Formula, Space group, System, Theory, Remark, Result
reaction Ni(dmap)2* + H* → Ni(dmap)* + Hdmap* on Ni/Si-terminated NiSi(111) precovered with 2.6 H per nm², -, "1.54 nm² cell, Hdmap: 1-dimethylamino-2-propanol, dmap: 1-dimethylamino-2-propoxide", harmonic transition-state theory on rev-vdW-DF2, "this method missed its lab check on clean surfaces' barriers; the layer rearranges into a higher form than its reference, and a lower one may exist; the barrier may be far too high, as the path may not begin at the reactant's lowest pose; the barrier may be too low, as DFT didn't follow the whole path; may be too fast, as any rise to the separated fragments isn't counted", "log10(kf/s⁻¹) at 200 °C, per site at unit coverages -12.1; log10(kf/s⁻¹) at 300 °C, per site at unit coverages -7.7; log10(kf/s⁻¹) at 400 °C, per site at unit coverages -4.6"
amorphous gallium-zinc oxide (5:1 Ga:Zn), -, "Ga atom (bonded to 5 O; 3.28 Å from the defect) at an O vacancy with one H 2.9 Å away (charge -1; as H on metal; the missing O was bonded to 3 Ga; the metals nearest to the vacant site are Ga at 1.5 Å, Ga at 1.6 Å, Ga at 2.1 Å, Ga at 3.1 Å and Ga at 3.5 Å)", HSE06 on r2SCAN geometries, such values missed their lab check; a learned potential made the glass; metals trap two of the electrons, ⁷¹Ga C_Q 22.1 MHz
Rh(MeCp)(chd) adsorbed on Rh(111) precovered with 10.2 H per nm², -, "1.57 nm² cell, chd: 1,3-cyclohexadiene", rev-vdW-DF2, -, "shortest C-Rh distance (adsorbate C, surface Rh) 2.28 angstrom; d_max(Rh-C) within the adsorbate 2.37 angstrom; longest intra-adsorbate C-C bond length 1.54 angstrom"
monoclinic HfO2, No. 14, "Ba_Hf–Cu_i complex, net charge -3 e", DFT-r2SCAN, "such values missed their lab check, which had only other elements", "hafnium 4f initial-state core-level shift (CLS) in binding energy with respect to the pristine crystal, for the one atom with the lower value among 2 inequivalent types 2.7 Å from the center of the defect -0.90 eV; Hf 4f BE(defective) − BE(pristine), initial state only, single atom, higher-valued of 2 kinds of site at 2.7 Å from the defect centre -0.70 eV; Hf 4f binding energy shift relative to defect-free bulk in the initial-state approximation (single atom 2.9 Å from the defect centre) -0.92 eV; Hf 4f binding energy shift relative to defect-free bulk in the initial-state approximation (single atom 3.9 Å from the defect centre) -0.91 eV"
gas-phase reaction Mo(EtCp)(CO)2(NO) → Mo(CO)2(NO) + EtCp, -, -, a collision-limit estimate on CCSD(T)//PBE0-D3(BJ), not checked against measurements; a large T1 diagnostic; the program warned about an electronic state, upper-limit estimate of log10(k∞ / s⁻¹) at T = 200 °C -35.9; upper-limit estimate of log10(k∞ / s⁻¹) at T = 300 °C -25.9; upper-limit estimate of log10(k∞ / s⁻¹) at T = 400 °C -18.9
Zr adatom on bare TaC(100), -, -, RPBE, the same calculation in r2SCAN+rVV10 missed its lab check on metal adatoms, adsorption energy referenced to the isolated gas-phase atom (negative if bound) -4.039 eV
zinc-blende GaP, No. 216, "Si_Ga–v_Ga complex, charge -1, spin 1/2, about C1 symmetry, nucleus: P with 4 Ga at 2.36 to 2.38 Å, 3.84 Å from the atom with the most spin, the lower in isotropic coupling's size of 2 such", DFT-HSE06, -, N↑ − N↓ in the atom's Voronoi cell 0.041 electrons; s-projected spin magnetization within the atom's PAW sphere 0.002 electrons; PAW-sphere p spin population of the atom 0.025 electrons
α-cristobalite SiO2(101) with 4.9 single silanols per nm², -, "adsorbed product of the step O-H* + Mn(MeCp)(CO)3 → O-Mn(CO)3* + MeCpH, coverage 0.61 per nm²", r2SCAN on r2SCAN+rVV10 geometries, the product may have lower forms, E_vac(with adsorbate) − E_vac(without adsorbate) 0.08 eV
amorphous indium-gallium oxide (3:1 In:Ga), -, "In atom (bonded to 6 O; 3.27 Å from the defect) at interstitial H (charge -1; as a hydroxyl; nearest metals Ga at 2.7 Å, Ga at 2.7 Å, In at 2.8 Å, In at 2.8 Å and Ga at 3.2 Å)", HSE06 on r2SCAN geometries, "such values missed their lab check, which had only other elements; a learned potential made the glass; metals trap two of the electrons, and in HSE06 such forms are almost never as stable as charge +1; includes a lasting rearrangement of the glass", ¹¹⁵In quadrupole coupling C_Q (eQV_zz/h) -172 MHz
second transition state of Si-O bond rupture in the wet etching of SiO2 by aqueous HF2⁻ (cluster model Si(OH)2F-OSiH3), -, "6 further explicit waters, etchant at 1 mol/L, associative path; at this point: H transfer", B3LYP-D4/C-PCM, -, interatomic distance r(Si-O) for the bond to the departing group 1.851 angstrom; imaginary frequency (absolute value) 80 cm^-1
"acetic acid adsorbed on bare diamond(100), with symmetric dimers (2×1)", -, "coverage 0.99 per nm², reacted: split into C2H3O2 (on C) and H (on C), 1 O-H bond opened", r2SCAN+rVV10, this method missed its lab check; other products may be lower, "energy of reactive adsorption from the gas phase, negative for exothermic adsorption -4.48 eV"
ligand-exchange pathway from TiF4 + TiCl4 to TiClF3 + TiCl3F in the gas phase, -, -, r2SCAN-D4//ωB97X-D3(BJ), not checked against measurements, ΔrH(298 K) 1.4 kJ/mol
intermediate complex in the ligand exchange ZrF4 + BCl3 → ZrClF3 + BCl2F in the gas phase, -, "in the singlet state, with the new bonds and those yet to be cleaved", ωB97X-D3(BJ), -, Zr-F bond length (bond that breaks during the reaction) 2.33 angstrom; Mayer bond order (MBO) of the Zr–F bond cleaved during the reaction 0.21; B-Cl bond length (bond that breaks during the reaction) 1.90 angstrom; Mayer bond order (MBO) of the B–Cl bond cleaved during the reaction 0.91; Zr-Cl bond distance (bond that forms during the reaction) 2.69 angstrom; Zr-Cl Mayer bond order (bond formed by the reaction) 0.44
zinc-blende InP, F-43m, "N on P's site next to Si on In's site, charge +1, atom: P with 1 Si at 2.34 Å and 3 In at 2.61 to 2.66 Å, 2.3 Å from the defect", HSE06 ΔSCF on r2SCAN geometries, "such values missed their lab check, which had only other elements; one k-point can split like atoms by about 0.3 eV", P 2p BE shift vs. pristine crystal 0.58 eV
amorphous phase of In-Ga-Zn-O with 2:3:1 cation stoichiometry, -, "O atom (neighbours Zn at 1.98 Å (which has 5 O), In at 2.14 Å (6 O), In at 2.22 Å (4 O), In at 2.35 Å (6 O); 3.53 Å from the defect) at an O vacancy (charge 0; the missing O was bonded to 1 In, 1 Ga and 1 Zn; nearest metals In at 1.8 Å, Ga at 2.0 Å, Zn at 2.2 Å, In at 3.3 Å and In at 3.5 Å), broadening width 1 eV, energies corrected to reproduce the experimental peak in ZnO", r2SCAN with a full core hole, such values missed their lab check; a learned potential made the glass; includes a lasting rearrangement of the glass, "E_onset (O K-edge, σ = 0.25 Mb) 531.58 eV; intensity-weighted mean energy of the O K-edge absorption (528–548 eV) 538.28 eV; O K-edge XAS peak position (1st of 2 peaks) 534.2 eV; energy position of oxygen K-edge XANES peak 2 of 2 538.7 eV"
HfO2 on SiO2/Si(110), -, Hf atom (bonded to 5 O at 1.97 to 2.16 Å; 2.1 Å from the defect's centre; 3.2 Å into the amorphous HfO2 from the SiO2/HfO2 interface nearest the channel's upper face) at an O vacancy (charge 0; 2.9 Å into the amorphous HfO2 from the SiO2/HfO2 interface nearest the channel's upper face) in a stack, r2SCAN ΔSCF on HSE06 geometries, "atoms' shifts narrowly missed their lab check; one small model of the interface; without the defect, a final state kept from drawing electrons into an empty level; a final state kept from drawing electrons into an empty level; the frozen core made Hf's shifts 21% too large in test molecules", Hf 4f core-level shift relative to the same atom in the defect-free structure -0.52 eV
PtAl2, No. 225, "fluorite structure, equibiaxial tensile strain in the (111) plane, relaxed along the plane normal", DFT-r2SCAN, past the first instability in r2SCAN, out-of-plane strain at 20% biaxial strain -12.2 %; out-of-plane strain at 22% biaxial strain -12.7 %
GaAs(110) with an overlayer of HfO2, -, As atom (bonded to 3 Ga at 2.42 to 2.46 Å; 0.0 Å from the defect's centre; 0.7 Å into the GaAs from the interface) at an As dangling bond (backed by three Ga) (charge -1; 0.7 Å into the GaAs from the interface) in a stack, PBEsol ΔSCF on HSE06 geometries, atoms' shifts narrowly missed their lab check; one small model of the interface, "As 3d core-level shift relative to the same atom in the defect-free structure -1.09 eV; initial-state part of the defect-induced As 3d BE shift (same atom, with vs. without the defect) -0.86 eV; final-state contribution to the As 3d core-level shift relative to the same atom without the defect -0.23 eV"
clean rutile TiO2(110), -, "ordered monolayer of the thiol C11H22S (R-SH → RS* + H*, R = undec-10-enyl, H* on a surface anion), surface density 3.49 molecules per nm², 2 in each cell", rev-vdW-DF2, "not checked against measurements; sensitive to the slab's thickness; protons moved, so the layer isn't quite the equation's product", "per-molecule reaction energy ΔEr (from the uncoated surface and gaseous reactant, ΔEr < 0 favorable) -1.67 eV; area-normalized reaction energy with respect to the uncoated substrate and the vapor (negative values favorable) -5.8 eV/nm²"
the reaction Al(N(CH3)2)3* → Al(N(CH3)2)2* + N(CH3)2* on Al/Ni-terminated NiAl(110) precovered with 1.2 iPr-amd per nm², -, "1.64 nm² cell, iPr-amd: N,N'-diisopropylacetamidinate", harmonic transition-state theory on RPBE//rev-vdW-DF2, "any barrier to entering the layer is left out; may be too fast, as any rise to the separated fragments isn't counted", "log10(reaction probability per collision from the gas) at 300 °C, site blocking by the layer ignored -26.2"
Mo, Im-3m, "adsorbed atomic S on the (110) surface, unreconstructed, with the step along [1-11], on the vicinal (5 4 -1) surface with terraces 11.5 Å wide, one S per 8.1 Å of step, with S in the terrace's middle, bonded to 3 Mo of the terrace", DFT-PBEsol, converged only to about 0.04 eV, work-function shift Δφ with respect to the clean surface 0.02 eV
amorphous gallium-zinc oxide (1:5 Ga:Zn), -, "Zn atom (neighbours O at 1.93, 1.98, 2.01 and 2.09 Å; nearest metal Zn at 2.76 Å; 2.12 Å from the defect) at an O vacancy holding one H (charge 0; as H on metal; the missing O was bonded to 4 Zn; nearest metals Zn at 1.8 Å, Zn at 1.9 Å, Zn at 2.1 Å, Zn at 2.4 Å and Zn at 3.6 Å)", HSE06 on r2SCAN geometries, a learned potential made the glass; this form is never the stable one in HSE06, s-projected atomic spin population (PAW sphere) 0.003 electrons; atomic p spin population (PAW sphere) 0.003 electrons; atomic d spin population ρd within the PAW radius 0.001 electrons
indium substituting for hafnium near the interface of amorphous HfO2 on amorphous InGaZnO4, -, "site 1.5 Å deep on the a-HfO2 side of interface 1, coordinated by 6 O, EF = E_VBM(a-InGaZnO4), μ_In from tetragonal In and μ_Hf from hcp Hf", HISS, one site in one model; includes a wider rearrangement of the stack; not converged with the cell's size; a hybrid's energy for a metal is a doubtful reference; not checked against measurements, "formation energy, charge state +1 5.30 eV"
vitreous MgSiO3, -, "reaction Mg-O + NH3 → Mg-NH2 + H-O of one molecule with one Mg-O bond, a 1.88-Å bond chosen so that the product is low in energy, with 4 O on the attacked Mg and 1 Si plus 2 Mg on the leaving O at 118° and 119° to the bond", r2SCAN+rVV10, a learned potential made the glass; other bonds change too, zero-point shift in the energy of the molecular precursor state at the bond (free gas and empty glass as reference) 0.12 eV
Langmuir–Hinshelwood step Ru(acac)3* + H* → Ru(acac)2* + Hacac* over Ru(10-15), -, "Hacac: acetylacetone (enol), acac: acetylacetonate", harmonic transition-state theory on RPBE//rev-vdW-DF2, "the path may rise further; the barrier may be far too high, as the path may not begin at the reactant's lowest pose; only an estimate, as no saddle converged", "log10(kf/s⁻¹) at 200 °C, per site at unit coverages 7.1; log10(kf/s⁻¹) at 300 °C, per site at unit coverages 8.0; log10(kf/s⁻¹) at 400 °C, per site at unit coverages 8.6; log10(k_rev/s⁻¹) at 300 °C, per site at unit coverages -1.0"
WBr5···SiH3N(CH3)2 reactant complex on the gas-phase ligand-exchange pathway to W(N(CH3)2)Br4 + SiH3Br, -, S = 1/2, PBE0-D3(BJ)//ωB97X-D3(BJ), not checked against measurements; strong spin-orbit coupling is left out, ΔH(298 K) relative to separated reactants -65.5 kJ/mol
wurtzite AlN, No. 186, "point defect Ta_Al, net spin moment: 1 μB for charge +1, 2 μB for charge 0", DFT-r2SCAN, "the carrier changes its orbital on the way; such barriers missed their lab check, and real ones can be far lower", "classical activation energy for electron capture at charge +1, from the CC diagram 0.18 eV; activation barrier for capture of an electron at charge +1, Marcus model 0.15 eV"
Al8SbAs7, F-43m, "interstitial Ni, an ordered alloy", r2SCAN with HSE06 band edges, a lower state may be missing, "ZPL (e⁻ capture at q = +1) 1.16 eV; dFC (electron capture, initial charge state +1) 0.17 eV; full width at half maximum of the emission band at room temperature for electron capture at charge +1 0.24 eV"
antimony cluster (n = 4) on a bare RuAl(110) substrate, -, "most stable structure located, not reacted with the substrate", RPBE, the same calculation in r2SCAN+rVV10 missed its lab check, "binding energy per atom relative to isolated adatoms (positive = bound) 0.02 eV; energy to remove one atom from the cluster as an isolated adatom 0.09 eV; Eb/n relative to isolated gas-phase atoms (positive = bound) 3.62 eV; fragmentation energy, N → 2 + 2 atoms, both fragments adsorbed 0.01 eV"
4H-SiC, -, "As_Si–v_Si complex, lowest-energy configuration for each charge state", DFT-r2SCAN, the spin is unsure; not checked against measurements, "lowest of the three principal elastic dipole components, charge -1, Fermi level pinned to the VBM (positive = lattice dilation) 4.1 eV; middle of the three eigenvalues of the elastic dipole P, charge state q = -1, Fermi level pinned at the VBM, P > 0 for expansion 5.6 eV; highest elastic dipole principal value for the defect with charge -1, Fermi level at the top of the valence band (expansion positive) 11.2 eV"
MgZn3Se4, No. 215, "point defect Sn_Se, ordered phase of the alloy", DFT-r2SCAN, this charge state isn't settled, Bader charge on Sn for defect charge state q = +4 0.95 e; Bader charge on Sn for defect charge state q = +3 0.64 e; Bader charge on Sn for defect charge state q = +2 0.47 e; Bader charge on Sn for defect charge state q = +1 0.00 e; Bader charge on Sn for defect charge state q = 0 -0.39 e; Bader charge on Sn for defect charge state q = -1 -0.55 e
amorphous In-Ga-Zn oxide (In:Ga:Zn = 1:2:1), -, "O atom (bonded to 2 Ga and 1 Zn; to 2 Ga and 2 Zn without the defect; 2.82 Å from the defect) at an O vacancy (charge +2; the missing O was bonded to 2 Ga and 1 Zn; nearest metals Ga at 2.5 Å, Zn at 2.7 Å, Ga at 2.7 Å, Ga at 2.9 Å and Ga at 3.1 Å)", DFT-r2SCAN, "not checked against measurements; a learned potential made the glass; without the cell's charged background, about 0.2 eV higher per unit of positive charge; with the core hole its sign may differ", "initial-state O 1s core-level binding energy shift relative to the O average in the defect-free film 0.54 eV; O 1s binding energy shift in the initial-state approximation, relative to the same atom without the defect 0.21 eV"